First-principles data

Crystal & Space group & Case & observed & Functional & Remark & Surface energy [J/m2] \\
\hline
(0001) Lu$_2$S$_3$ surface & No. 167 & film thickness 12.0 Å & - & AM05 & doubtful: it includes the strain energy of another functional's geometry & 0.2 \\
(110) InSb surface & - & film thickness 4.7 Å & - & r²SCAN & doubtful: it includes the strain energy of another functional's geometry & 0.4 \\
(100) rutile-type IrO$_2$ surface & - & film thickness 11.4 Å & - & BLYP & - & 1.8 \\
HfZrSi2 & Pmc21 & (010) surface, 15.9 Å film & - & r²SCAN & doubtful: it includes the strain energy of another functional's geometry & 2.4 \\
(010) Sc$_3$In$_2$N$_5$ surface & No. 71 & film thickness 6.8 Å & - & PET-MAD-S 1.6 (machine-learned potential) & - & 1.2 \\
bridgmanite (MgSiO$_3$) & - & (001) face, film thickness 9.5 Å & - & r²SCAN & doubtful: it includes the strain energy of another functional's geometry & 1.6 \\
(010) Pb$_3$Sn$_2$S$_5$ surface & No. 12 & film thickness 4.2 Å & - & PET-OMat-S (machine-learned potential) & - & 0.1 \\
PdCd3 & Pm-3m & (111) surface, 4.8 Å film & - & PET-MAD-S 1.6 (machine-learned potential) & - & 0.7 \\
(100) B$_3$N$_2$As surface & No. 44 & film thickness 7.1 Å & - & GGA-PBE & - & 0.3 \\
(111) vacancy-ordered double perovskite Cs$_2$SnI$_6$ surface & - & film thickness 13.9 Å & - & GGA-PBE & - & 0.0 \\
(0001) phenacite-type Ge$_3$N$_4$ surface & - & film thickness 6.1 Å & - & PET-OMAD-S (machine-learned potential) & - & 2.0 \\
(11$\bar{2}$0) Zr$_2$PtNiSn$_2$ surface & No. 160 & film thickness 8.9 Å & - & MACE-MPA-0 (machine-learned potential) & - & 1.6 \\
(001) Hf$_2$ZrMoPb$_2$ surface & No. 71 & film thickness 15.1 Å & - & GGA-PBEsol & - & 0.6 \\
(110) Sc$_2$CN surface & No. 123 & film thickness 11.5 Å & - & PET-MAD-S 1.6 (machine-learned potential) & - & 1.4 \\
(11$\bar{2}$0) Ti$_2$CN surface & No. 166 & film thickness 4.5 Å & - & MACE-MPA-0 (machine-learned potential) & - & 3.4 \\
(001) rock-salt NbC surface & - & film thickness 4.4 Å & NbC (Fm-3m): mean surface energy 2.35 J/m² & GGA-PBE & doubtful: it includes the strain energy of another functional's geometry & 1.4 \\
(010) orthorhombic PtSi surface & - & film thickness 3.6 Å & - & PW91 & doubtful: it includes the strain energy of another functional's geometry & 1.1 \\
Cd3Se2S & Cmc21 & (010) surface, 3.7 Å film & - & GGA-PBEsol & - & 0.3 \\
RuNiGaAl & P4mm & (110) surface, 6.3 Å film & - & GGA-PBEsol & - & 1.9 \\
half-Heusler LuNiSb & F-43m & (110) surface, 10.9 Å film & - & GGA-PBE & doubtful: it includes the strain energy of another functional's geometry & 1.3 \\
(110) CoNi$_3$B$_2$ surface & No. 42 & film thickness 7.3 Å & - & GGA-PBE & - & 2.4 \\
delafossite PdCoO2 & R-3m & (11-20) surface, 4.2 Å film & - & SevenNet-0 (machine-learned potential) & - & 0.7 \\
(0001) CrSi$_2$ surface & No. 181 & film thickness 12.6 Å & - & r²SCAN & doubtful & 2.0 \\
(100) C49 TiSi$_2$ surface & No. 63 & film thickness 5.3 Å & - & PET-OMat-S (machine-learned potential) & - & 2.0 \\
(110) HfTiN$_2$ surface & No. 123 & film thickness 4.4 Å & - & GGA-PBE & doubtful: it includes the strain energy of another functional's geometry & 1.4 \\
Ge3C & P3m1 & (11-20) surface, 5.3 Å film & - & GGA-PBE & doubtful: it includes the strain energy of another functional's geometry & 0.5 \\
(100) FeB-type HfSi surface & - & film thickness 13.8 Å & - & SevenNet-l3i5 (machine-learned potential) & - & 2.2 \\
LiCoAs & P4/nmm & (001) surface, 12.1 Å film & - & SevenNet-0 (machine-learned potential) & - & 0.3 \\
(110) LiCuH$_2$ surface & No. 122 & film thickness 7.5 Å & - & GGA-PBE & - & 0.6 \\
(100) CoMoGe$_2$ surface & No. 4 & film thickness 4.8 Å & - & GGA-PBEsol & - & 1.5 \\
TaNi3 & Pmmn & (100) surface, 4.2 Å film & - & GGA-PBEsol & doubtful: it includes the strain energy of another functional's geometry & 2.8 \\
wurtzite ZnO & P63mc & (10-10) surface, 11.4 Å film & - & optB88-vdW & - & 1.3 \\